Calculated properties

hexagonal Mg2RhIn3 intermetallic in P63/mmc, #194 was studied in r²SCAN, where its resistivity times mean free path along worst axis equals 16.1 ×10⁻¹⁶ Ω m².
monoclinic Sr2In2Al intermetallic in C2/m, #12 was studied in r²SCAN, where its resistivity times mean free path along worst axis equals 86.0 ×10⁻¹⁶ Ω m².
LaY5Rh6 in Immm was studied in r²SCAN, where its resistivity times mean free path along worst axis equals 20.7 ×10⁻¹⁶ Ω m².
Within r²SCAN, tetragonal Pt3In intermetallic in I4/mmm, #139 is found to have a resistivity times mean free path along worst axis of 30.8 ×10⁻¹⁶ Ω m².
Within r²SCAN, tetragonal barium magnesium palladium antimonide Ba2MgPd4Sb3 in P-4m2, #115 is found to have a resistivity times mean free path along worst axis of 53.9 ×10⁻¹⁶ Ω m².
Within r²SCAN, orthorhombic RhIr2Pt intermetallic in Pmm2, #25 is found to have a resistivity times mean free path along worst axis of 6.18 ×10⁻¹⁶ Ω m².
tetragonal Ca2LaCBi in P4/mmm, #123 was studied in r2SCAN+rVV10, where its resistivity times mean free path along worst axis equals 55.7 ×10⁻¹⁶ Ω m².
Within r²SCAN, orthorhombic La3Al2 intermetallic in Immm, #71 is found to have a resistivity times mean free path along worst axis of 28.8 ×10⁻¹⁶ Ω m².
Co2Pt3Zn in P4/mmm was studied in r²SCAN, where its resistivity times mean free path along worst axis equals 11.7 ×10⁻¹⁶ Ω m² and its spin polarisation of current equals 53 %.
Within r²SCAN, orthorhombic Co4Sb3As in Pmm2, #25 is found to have a resistivity times mean free path along worst axis of 22.9 ×10⁻¹⁶ Ω m².
LaMg7Al5 in Imm2 was studied in r²SCAN, where its resistivity times mean free path along worst axis equals 20.7 ×10⁻¹⁶ Ω m².
Within r²SCAN, tetragonal HfTa5Mo4 intermetallic in P4/mmm, #123 is found to have a resistivity times mean free path along worst axis of 19.3 ×10⁻¹⁶ Ω m².
orthorhombic tin bismuth arsenide Sn3BiAs4 in Cmmm, #65 was studied in r2SCAN+rVV10, where its resistivity times mean free path along worst axis equals 13.2 ×10⁻¹⁶ Ω m².
tetragonal ZrRh4Al5 intermetallic in P4/mmm, #123 was studied in r²SCAN, where its resistivity times mean free path along worst axis equals 29.8 ×10⁻¹⁶ Ω m².
tetragonal yttrium palladium platinum phosphide Y2Pd2Pt4P in I4/mmm, #139 was studied in r²SCAN, where its resistivity times mean free path along worst axis equals 40.9 ×10⁻¹⁶ Ω m².
monoclinic NiAu2Zn2 intermetallic in C2/m, #12 was studied in r²SCAN, where its resistivity times mean free path along worst axis equals 9.49 ×10⁻¹⁶ Ω m².
Within r²SCAN, orthorhombic Mg5ZrRh6 intermetallic in Cmmm, #65 is found to have a resistivity times mean free path along worst axis of 12.9 ×10⁻¹⁶ Ω m².
Ca2Cu4Sn3Ge in P-4m2 was studied in r²SCAN, where its resistivity times mean free path along worst axis equals 17.3 ×10⁻¹⁶ Ω m².
monoclinic Cu6Zn3Al intermetallic in P21/m, #11 was studied in r²SCAN, where its resistivity times mean free path along worst axis equals 9.24 ×10⁻¹⁶ Ω m².
Within r²SCAN, tetragonal Nb3PdAu intermetallic in I4mm, #107 is found to have a resistivity times mean free path along worst axis of 29.3 ×10⁻¹⁶ Ω m².
Within r²SCAN, tetragonal calcium nickel rhodium antimonide Ca2NiRh4Sb3 in P-4m2, #115 is found to have a resistivity times mean free path along worst axis of 25.4 ×10⁻¹⁶ Ω m² and a spin polarisation of current of 40 %.
monoclinic iridium platinum boride IrPt2B2 in C2/m, #12 was studied in r²SCAN, where its resistivity times mean free path along worst axis equals 20.5 ×10⁻¹⁶ Ω m².
Within r²SCAN, VCo2Zn in P4/mmm is found to have a resistivity times mean free path along worst axis of 15.7 ×10⁻¹⁶ Ω m².
tetragonal Ta3RhPt2 intermetallic in P4/mmm, #123 was studied in r²SCAN, where its resistivity times mean free path along worst axis equals 12.9 ×10⁻¹⁶ Ω m².